Relaxed structures from a DFT study of Mg on Si's site next to interstitial O in SiC (P63mc); 4H polytype

They can include metastable forms, forms that only their symmetry keeps from distorting, and reference structures, such as a clean host or a free molecule. Many lattices were held, and may come from another functional. Learned potentials proposed many of the starting structures, and made any amorphous part.

A supercell with the defect (48 C, 1 Mg, 1 O and 47 Si atoms, charge +1, net moment 1 μB), relaxed in r2SCAN:
97
Lattice="9.2337 5.3311 0 -9.2337 5.3311 0 0 5.3311 10.0772" pbc="T T T"
Si 1.558 2.664 0.005
Si 4.592 2.657 0.009
Mg -1.54 2.911 0.014
Si -6.151 5.326 0.004
Si 3.075 5.33 0.005
Si -1.543 7.984 0.004
Si 1.559 7.99 0.012
Si 6.016 5.216 0.136
Si 0.14 10.55 0.144
C 1.536 2.652 1.89
C -6.154 5.315 1.894
C -3.077 5.317 1.874
C -0.004 5.318 1.878
C 3.075 5.316 1.893
C -4.628 7.981 1.895
C -1.54 7.99 1.887
C 1.55 7.98 1.897
C 4.622 7.984 1.888
C 6.109 5.288 1.977
C 0.049 10.618 1.983
C -1.535 2.6 2.059
Si -4.612 4.43 2.514
Si -1.541 4.425 2.517
Si 1.537 4.431 2.514
Si -6.159 7.089 2.526
Si -3.084 7.095 2.508
Si 0.004 7.097 2.511
Si 3.086 7.09 2.524
Si -1.539 9.761 2.535
Si 0.02 1.752 2.557
Si 4.582 4.407 2.571
Si 6.139 7.084 2.551
Si 1.577 9.738 2.573
C -1.539 4.446 4.411
C 1.544 4.439 4.406
C -6.16 7.101 4.415
C -3.08 7.112 4.394
C 0.004 7.112 4.395
C 3.085 7.1 4.415
C 6.141 7.112 4.436
C -4.631 9.762 4.443
C -1.538 9.81 4.395
C 1.556 9.761 4.446
C 4.613 9.771 4.405
C 0.019 12.442 4.44
Si -3.09 5.33 5
Si 0.012 5.329 5
Si 3.074 5.331 5.05
Si -7.688 8.001 5.046
Si -4.625 7.987 5.036
Si -1.54 8.044 4.955
Si 1.549 7.985 5.035
Si 4.612 8.001 5.044
Si 7.695 7.997 5.034
Si -3.089 10.675 5.035
Si 0.011 10.673 5.034
Si 3.084 10.663 5.05
C -1.542 8.095 6.805
C -0.004 5.345 6.899
C -4.626 7.994 6.914
C 1.549 7.993 6.915
C 4.615 8.021 6.928
C -6.165 10.675 6.936
C -3.086 10.7 6.906
C 0.005 10.7 6.908
C 3.085 10.676 6.936
C 6.158 10.677 6.9
C -1.539 13.345 6.93
C 1.54 13.353 6.931
Si -1.541 6.312 7.228
Si -3.111 8.934 7.512
Si 0.026 8.927 7.494
Si -1.543 11.567 7.543
Si 1.545 11.575 7.549
Si 1.528 6.229 7.558
Si -6.155 8.897 7.559
Si 3.077 8.899 7.557
Si 6.159 8.899 7.553
Si -4.627 11.576 7.552
Si 4.625 11.564 7.559
Si -0.006 14.23 7.553
O -1.532 6.746 8.85
C -3.275 9.023 9.344
C 0.223 9.034 9.338
C -4.653 11.584 9.448
C -1.544 11.557 9.441
C 1.564 11.577 9.446
C 1.519 6.214 9.462
C 6.14 8.847 9.457
C -6.168 8.887 9.454
C 3.091 8.896 9.451
C 4.634 11.547 9.462
C 0.009 14.182 9.458
C 7.697 11.181 9.832
Si -4.621 8.003 10.076
Si -3.113 10.697 10.057
Si 0.016 10.712 10.07

A supercell with the defect (48 C, 1 Mg, 1 O and 47 Si atoms, charge +1, net moment 1 μB), relaxed in HSE06:
97
Lattice="9.2337 5.3311 0 -9.2337 5.3311 0 0 5.3311 10.0772" pbc="T T T"
Si 1.572 2.658 0.014
Si 4.59 2.658 0.009
Mg -1.541 2.937 0.01
Si -6.149 5.325 0.004
Si 3.073 5.335 0.004
Si 0.008 5.396 0
Si -1.547 7.983 0.006
Si 1.556 7.993 0.012
Si 5.998 5.213 0.139
Si 0.158 10.542 0.159
C 1.538 2.652 1.893
C -6.154 5.316 1.894
C -3.077 5.315 1.873
C -0.006 5.317 1.881
C 3.076 5.317 1.892
C -4.627 7.983 1.896
C -1.541 7.99 1.889
C 1.548 7.98 1.897
C 4.623 7.986 1.885
C -1.527 2.595 2.038
C 6.112 5.292 1.976
C 0.05 10.619 1.99
Si -4.611 4.429 2.512
Si -1.544 4.414 2.518
Si 1.538 4.432 2.515
Si -6.158 7.089 2.528
Si -3.083 7.092 2.508
Si 0.003 7.097 2.513
Si 3.089 7.092 2.522
Si 6.147 7.093 2.548
Si -1.54 9.76 2.538
Si 0.017 1.757 2.562
Si 4.583 4.409 2.571
Si 1.579 9.738 2.576
C -1.539 4.446 4.411
C 1.545 4.439 4.405
C -6.16 7.101 4.415
C -3.08 7.112 4.396
C 0.003 7.112 4.398
C 3.085 7.1 4.413
C 6.141 7.112 4.433
C -4.631 9.763 4.443
C -1.539 9.809 4.398
C 1.556 9.761 4.449
C 4.612 9.771 4.406
C 0.021 12.442 4.442
Si -3.09 5.329 4.998
Si 0.011 5.327 4.997
Si 3.074 5.331 5.049
Si -7.688 8 5.047
Si -4.626 7.987 5.037
Si -1.541 8.043 4.958
Si 1.551 7.983 5.033
Si 4.613 8 5.042
Si 7.695 7.996 5.031
Si -3.089 10.677 5.035
Si 0.011 10.675 5.032
Si 3.085 10.663 5.049
C -1.546 8.093 6.815
C -0.004 5.344 6.897
C -4.628 7.995 6.913
C 1.55 7.992 6.914
C 4.613 8.021 6.928
C -6.165 10.674 6.937
C -3.087 10.7 6.906
C 0.003 10.699 6.908
C 3.083 10.676 6.937
C 6.156 10.678 6.902
C -1.541 13.345 6.929
C 1.539 13.353 6.932
Si -1.542 6.309 7.218
Si -3.119 8.936 7.523
Si 0.027 8.925 7.477
Si 6.157 8.897 7.55
Si -1.546 11.566 7.544
Si 1.543 11.576 7.546
Si -0.008 14.229 7.55
Si 1.528 6.227 7.556
Si -6.156 8.897 7.561
Si 3.077 8.9 7.555
Si -4.627 11.576 7.554
Si 4.622 11.566 7.558
O -1.506 6.711 8.867
C -3.265 9.018 9.345
C 0.25 9.046 9.33
C -4.655 11.59 9.449
C -1.55 11.557 9.442
C 1.558 11.576 9.444
C 1.517 6.215 9.463
C -6.176 8.885 9.455
C 3.089 8.901 9.45
C 6.14 8.851 9.454
C 4.63 11.552 9.46
C -0.001 14.186 9.458
C 7.701 11.157 9.822
Si -3.124 10.688 10.05
Si -4.617 8.017 10.068

A supercell with the defect (48 C, 1 Mg, 1 O and 47 Si atoms, charge +1, net moment 1 μB), relaxed in PBEsol:
97
Lattice="9.2337 5.3311 0 -9.2337 5.3311 0 0 5.3311 10.0772" pbc="T T T"
Si -4.621 2.669 0.001
Si 1.553 2.669 0.001
Si 4.593 2.662 0.009
Mg -1.54 2.927 0.022
Si -6.15 5.328 0.004
Si 3.073 5.331 0.004
Si -1.542 7.985 0.003
Si 1.559 7.994 0.013
Si 6.011 5.218 0.14
Si 0.145 10.555 0.147
C 1.536 2.651 1.888
C -6.154 5.314 1.893
C -3.076 5.315 1.873
C -0.005 5.316 1.877
C 3.075 5.315 1.893
C -4.627 7.98 1.895
C -1.539 7.989 1.887
C 1.55 7.979 1.897
C 4.621 7.982 1.889
C 6.107 5.286 1.983
C 0.05 10.617 1.989
C -1.536 2.591 2.061
Si -4.612 4.429 2.513
Si -1.541 4.421 2.515
Si 1.536 4.429 2.513
Si -6.161 7.089 2.524
Si -3.083 7.094 2.507
Si 0.004 7.095 2.509
Si 3.086 7.088 2.525
Si -1.539 9.761 2.533
Si 0.022 1.75 2.559
Si 4.579 4.404 2.573
Si 6.138 7.081 2.554
Si 1.58 9.736 2.575
C -1.538 4.444 4.41
C 1.546 4.438 4.405
C -6.16 7.099 4.413
C -3.079 7.11 4.393
C 0.004 7.111 4.395
C 3.085 7.099 4.415
C 6.14 7.112 4.438
C -4.631 9.76 4.446
C -1.538 9.812 4.395
C 1.556 9.76 4.449
C 4.611 9.77 4.404
C 0.021 12.442 4.442
Si -3.09 5.328 4.997
Si 0.013 5.327 4.998
Si -7.686 8 5.048
Si -4.625 7.984 5.035
Si -1.539 8.043 4.95
Si 1.549 7.983 5.037
Si 4.61 8.001 5.046
Si 7.696 7.995 5.033
Si -3.089 10.674 5.034
Si 0.012 10.672 5.034
Si 3.074 5.33 5.051
Si 3.084 10.663 5.051
C -1.542 8.099 6.802
C -0.001 5.343 6.898
C -4.626 7.992 6.913
C 1.548 7.992 6.915
C 4.613 8.022 6.93
C -6.164 10.675 6.937
C -3.085 10.701 6.905
C 0.005 10.701 6.908
C 3.085 10.676 6.937
C 6.155 10.674 6.899
C -1.539 13.346 6.928
C 1.542 13.354 6.932
Si -1.541 6.31 7.214
Si -3.11 8.933 7.509
Si 0.027 8.928 7.502
Si -1.542 11.568 7.543
Si 1.529 6.229 7.558
Si -6.152 8.898 7.56
Si 3.075 8.9 7.559
Si 6.159 8.898 7.552
Si -4.626 11.576 7.552
Si 1.545 11.576 7.55
Si 4.625 11.563 7.56
Si -0.006 14.23 7.552
O -1.538 6.747 8.852
C -3.282 9.025 9.34
C 0.217 9.032 9.339
C -4.653 11.588 9.447
C -1.543 11.558 9.44
C 1.565 11.584 9.446
C 1.522 6.217 9.46
C 6.144 8.848 9.454
C -6.165 8.889 9.454
C 3.092 8.898 9.452
C 4.632 11.547 9.461
C 0.006 14.186 9.456
C 7.695 11.191 9.837
Si -3.114 10.701 10.056
Si 0.019 10.708 10.065

A supercell with the defect (48 C, 1 Mg, 1 O and 47 Si atoms, charge +1, net moment 1 μB), relaxed in RPBE:
97
Lattice="9.2337 5.3311 0 -9.2337 5.3311 0 0 5.3311 10.0772" pbc="T T T"
Si -4.622 2.67 0
Si 1.554 2.669 0.001
Si 4.593 2.662 0.009
Mg -1.54 2.933 0.028
Si -6.15 5.328 0.003
Si 3.074 5.331 0.004
Si -1.541 7.985 0.003
Si 1.56 7.994 0.013
Si 6.009 5.216 0.142
Si 0.148 10.552 0.149
C 1.536 2.651 1.888
C -6.154 5.315 1.893
C -3.076 5.315 1.873
C -0.005 5.316 1.877
C 3.075 5.315 1.893
C -4.627 7.98 1.895
C -1.539 7.989 1.887
C 1.55 7.979 1.897
C 4.622 7.982 1.888
C 6.108 5.287 1.984
C 0.05 10.617 1.99
C -1.536 2.592 2.061
Si -4.612 4.429 2.513
Si -1.54 4.42 2.517
Si 1.536 4.429 2.513
Si -6.161 7.089 2.524
Si -3.083 7.093 2.507
Si 0.004 7.094 2.509
Si 3.086 7.089 2.525
Si -1.539 9.76 2.534
Si 0.021 1.751 2.56
Si 4.579 4.405 2.573
Si 6.139 7.083 2.555
Si 1.58 9.736 2.575
C -1.538 4.445 4.411
C 1.546 4.438 4.404
C -6.16 7.099 4.413
C -3.08 7.11 4.393
C 0.004 7.111 4.394
C 3.085 7.099 4.414
C 6.139 7.112 4.438
C -4.632 9.76 4.446
C -1.538 9.812 4.395
C 1.557 9.76 4.449
C 4.611 9.77 4.404
C 0.021 12.442 4.442
Si -1.539 8.043 4.95
Si -3.091 5.328 4.997
Si 0.013 5.327 4.997
Si -7.686 8 5.048
Si -4.625 7.984 5.035
Si 1.549 7.983 5.036
Si 4.61 8.001 5.045
Si 7.696 7.996 5.032
Si -3.089 10.674 5.034
Si 0.012 10.673 5.034
Si 3.074 5.33 5.051
Si 3.085 10.663 5.051
C -1.542 8.1 6.802
C -0.001 5.342 6.898
C -4.626 7.992 6.913
C 1.548 7.992 6.915
C 4.613 8.022 6.929
C -6.164 10.675 6.937
C -3.085 10.702 6.906
C 0.005 10.702 6.908
C 3.085 10.676 6.937
C 6.154 10.674 6.898
C -1.539 13.346 6.929
C 1.542 13.354 6.932
Si -1.541 6.309 7.211
Si -3.11 8.934 7.508
Si 0.027 8.928 7.5
Si -1.542 11.568 7.543
Si 1.545 11.576 7.55
Si 1.529 6.229 7.558
Si -6.152 8.898 7.56
Si 3.075 8.9 7.558
Si 6.159 8.898 7.551
Si -4.626 11.576 7.551
Si 4.624 11.563 7.559
Si -0.005 14.23 7.551
O -1.536 6.745 8.854
C -3.282 9.026 9.34
C 0.218 9.032 9.338
C -4.652 11.588 9.446
C -1.543 11.557 9.44
C 1.565 11.583 9.446
C 1.521 6.217 9.46
C 6.144 8.848 9.454
C -6.165 8.889 9.454
C 3.092 8.898 9.451
C 4.632 11.548 9.46
C 0.007 14.185 9.456
C 7.696 11.184 9.84
Si -3.113 10.701 10.056
Si 0.019 10.709 10.065
